First-principles data

The N$_{O}$–V$_{Y}$ center in cubic Y$_{2}$O$_{3}$ [Ia-3, no. 206] (charge 0, spin 1, on the Y site with 6 O at a mean 2.28 Å, about C1 symmetry) was studied in HSE06, where its total spin-up minus spin-down population of the N atoms equals 1.34 electrons, its total spin-up minus spin-down population of the O atoms equals 0.60 electrons and its total spin-up minus spin-down population of the Y atoms equals 0.06 electrons.

Within r2SCAN on HSE06 geometries, the point defect N$_{O}$ in ZrSiO$_{4}$ [I4$_{1}$/amd, no. 141] (charge +2, spin 1/2, about C1 symmetry) (remark: a lower, rearranged state exists) is found to have a total spin-up minus spin-down population of the N atoms of 0.78 electrons, a total spin-up minus spin-down population of the O atoms of 0.22 electrons, a total spin-up minus spin-down population of the Si atoms of 0.01 electrons and a total spin-up minus spin-down population of the Zr atoms of -0.01 electrons.

Within PBEsol on HSE06 geometries, the point defect Pd$_{Si}$ in beta-Si$_{3}$N$_{4}$ (charge -2, spin 1, about Cs symmetry) is found to have a total spin-up minus spin-down population of the N atoms of 0.80 electrons, a total spin-up minus spin-down population of the Pd atoms of 1.09 electrons and a total spin-up minus spin-down population of the Si atoms of 0.11 electrons.